DFT results

At the RPBE//rev-vdW-DF2 level, the fragmentation of SiHOCH(CH₂N(CH₃)₂)(CH₃) adsorbed on Ni(111) into the surface species SiH and 1-(dimethylamino)propan-2-olate (dmap: 1-dimethylamino-2-propoxide) shows an activation energy (E_a) relative to the adsorbed reactant state of 1.17 eV.
According to optB88-vdW//rev-vdW-DF2, the reaction AlH2(N(CH3)2)* → AlH2* + N(CH3)2* on Mo(110) (remark: the same calculation in rev-vdW-DF2 missed its lab check) has an activation energy (E_a) relative to the adsorbed reactant state of 0.45 eV and an energy of the activated complex relative to the reactant in the gas phase of -2.63 eV.
According to RPBE//rev-vdW-DF2, the loss of one H atom from adsorbed CH₃N(C)CH₃ to the Al/Co-terminated CoAl(110) surface, leaving CH₃N(C)CH₂* and H* has an activation energy (E_a) relative to the adsorbed reactant state of 1.55 eV.
At the RPBE//rev-vdW-DF2 level, SiH₂N(CH₃)₂* → SiHN(CH₃)₂* + H* on W(110) (remark: the top lies below the separated reactants or products) shows an activation energy (E_a) relative to the adsorbed reactant state of -0.28 eV.
At the RPBE//rev-vdW-DF2 level, the reaction CH3CH(CH2)OH* → CH2CH(CH2)OH* + H* on Ir(111) shows an activation energy (E_a) relative to the adsorbed reactant state of 0.91 eV.
According to RPBE//rev-vdW-DF2, SiBr₂I(a) → SiBrI(a) + Br(a) on the Si-terminated (110) face of Mo₃Si has an activation energy (E_a) relative to the adsorbed reactant state of 0.28 eV.
According to RPBE//rev-vdW-DF2, the reaction SiH3* → SiH2* + H* on Si-terminated tetragonal MoSi2(112) (remark: the saddle has no imaginary mode on a rigid slab) has an activation energy (E_a) relative to the adsorbed reactant state of 0.49 eV.
According to rev-vdW-DF2, the reaction Ni(CH3NC(CH3)NCH2)(Me-amd)* → Ni(Me-amd)* + CH3NC(CH3)NCH2* on Ni-terminated δ-Ni2Si(100) (axes b < a < c) (Me-amd: N,N'-dimethylacetamidinate) (remark: this method missed its lab check) has an activation energy (E_a) relative to the adsorbed reactant state of 0.32 eV.
According to optB88-vdW//rev-vdW-DF2, the reaction Ru(EtCp)* → Ru* + (EtCp)* on Ru(10-15) (remark: the same calculation in rev-vdW-DF2 missed its lab check) has an activation energy (E_a) relative to the adsorbed reactant state of 1.05 eV.
At the RPBE//rev-vdW-DF2 level, CH₂NH₂* → CH₂NH* + H* on Cu(111) shows an activation energy (E_a) relative to the adsorbed reactant state of 0.91 eV.
At the r²SCAN+rVV10//rev-vdW-DF2 level, the reaction Al(N(CH3)2)3F* → Al(N(CH3)2)2F* + N(CH3)2* on Al-terminated Al3Ta(110) (remark: the same calculation in rev-vdW-DF2 missed its lab check; the barrier may be too low, as DFT didn't follow the whole path) shows an activation energy (E_a) relative to the adsorbed reactant state of 0.28 eV.
At the r²SCAN+rVV10//rev-vdW-DF2 level, the reaction CH3NH2* → CH2NH2* + H* on Si-terminated MnP-type RhSi(011) (axes b < a < c) (remark: the same calculation in rev-vdW-DF2 missed its lab check) shows an activation energy (E_a) relative to the adsorbed reactant state of 1.57 eV and an energy of the activated complex relative to the reactant in the gas phase of -0.05 eV.
At the RPBE//rev-vdW-DF2 level, CH₃CH₂C* → CH₃CHC* + H* on the N-terminated ε-TaN(10-11) surface (remark: the barrier may be too low, as DFT didn't follow the whole path) shows an activation energy (E_a) relative to the adsorbed reactant state of 0.57 eV.
According to r²SCAN+rVV10//rev-vdW-DF2, NH₃(a) → NH₂(a) + H(a) on the Al-terminated (110) face of Al₃Ti (remark: the same calculation in rev-vdW-DF2 missed its lab check) has an activation energy (E_a) relative to the adsorbed reactant state of 1.28 eV and an energy of the activated complex relative to the reactant in the gas phase of 0.36 eV.
According to RPBE//rev-vdW-DF2, the reaction Ni(CH2CHCH2)(Cp)* → Ni(Cp)* + CH2CHCH2* on Al/Ni-terminated NiAl(110) precovered with 12.8 Al per nm² (0.94 nm² cell) (remark: DFT didn't follow the whole path) has an activation energy (E_a) relative to the adsorbed reactant state of 0.59 eV and an energy of the activated complex relative to the reactant in the gas phase of 0.62 eV.
According to optB88-vdW//rev-vdW-DF2, the loss of one H atom from adsorbed N(CH₃)₂ to the Al/Ir-terminated IrAl(110) surface, leaving CH₃NCH₂* and H* (remark: the same calculation in rev-vdW-DF2 missed its lab check) has an activation energy (E_a) relative to the adsorbed reactant state of 0.51 eV.